Calculations on Li6Hf2ZrN6 [P-31m, trigonal] with HSE06 yield a calculated energy gap of 2.9 eV.

Calculations on ScPt9Sb2 [P4/mmm, tetragonal] with r2SCAN yield a Sb NQCC (absolute value) of 34.7 MHz and a max. NQR freq. (Sb) of 10.4 MHz.

With r2SCAN, we obtain for La2GeO4Se [Pbcm, orthorhombic] a Ge-site V_zz of 6.20 ×10²¹ V/m², an EFG asymmetry parameter η at the Ge site of 0.13, a Ge NQCC (absolute value) of 29.4 MHz, a max. NQR freq. (Ge) of 4.89 MHz, a Se-site V_zz of -3.10 ×10²¹ V/m² and an EFG asymmetry parameter η at the Se site of 0.75.

With HSE06, we obtain for ZrSnSeS3 [Pmn21] a calculated energy gap of 0.8 eV.

Calculations on AgAl5S8 [F-43m, cubic] with r2SCAN yield an energy separation ΔE to the next valence band of 0.00 eV.

Calculations on RbTlSiSeS2 [C2/m] with r²SCAN+rVV10 shifted to the HSE06 gap yield a direct-transition absorption onset at α = 1 × 10⁴ cm⁻¹ of 3.19 eV, a calculated absorption onset relative to the band gap of 0.34 eV, a direct-transition absorption onset at α = 10 × 10⁴ cm⁻¹ of 3.54 eV, an optical absorption coefficient for vertical transitions at a wavelength of 589 nm of 0.00 per μm and a theoretical maximum power conversion efficiency of a 0.5 μm thick solar cell from direct absorption of 2.5 %.

With r2SCAN, we obtain for V3AsTe3 [P63/m, hexagonal] an n-type DOS effective mass of 7.5 m_e, an effective density of states in the conduction band at 300 K of 5.1e+20 cm^-3, an energy offset of the next same-spin conduction band of 0.00 eV, a hole effective mass of 1.2 m_e, a m_dh* of 3.5 m_e and a hole effective density of states (Nv) at 300 K of 1.7e+20 cm^-3.

Calculations on CrAu8 [I4/mmm, tetragonal] with r2SCAN yield an imaginary dielectric function ε_2 (interband only) at 0.5 eV of 110, an imaginary dielectric function ε_2 (interband only) at 0.75 eV of 72, an imaginary dielectric function ε_2 (interband only) at 1 eV of 29, an imaginary dielectric function ε_2 (interband only) at 1.25 eV of 20, an imaginary dielectric function ε_2 (interband only) at 1.5 eV of 15 and an imaginary dielectric function ε_2 (interband only) at 2 eV of 8.5.

With r2SCAN, we obtain for YAuIn2 [I4/mmm, tetragonal] an elastic stiffness C11 of 117 GPa, an elastic stiffness C12 of 43.4 GPa, an elastic stiffness C13 of 58.0 GPa, an elastic stiffness C33 of 108 GPa, an elastic stiffness C44 of 44.7 GPa and an elastic stiffness C66 of 22.0 GPa.

Calculations on CaBi2O4 [C2/m, monoclinic] with r2SCAN yield a CBM effective mass of 0.51 m_e.

Calculations on Co2RhCl8 [C2/m, monoclinic] with r²SCAN+U+rVV10 yield a Co-site V_zz of 8.85 ×10²¹ V/m², an EFG asymmetry parameter η at the Co site of 0.12, a Co NQCC (absolute value) of 89.9 MHz, a max. NQR freq. (Co) of 19.2 MHz, a Rh-site V_zz of -9.88 ×10²¹ V/m² and an EFG asymmetry parameter η at the Rh site of 0.02.

Calculations on Hf2PbC [P63/mmc] with r2SCAN yield a calculated energy gap of 0.0 eV.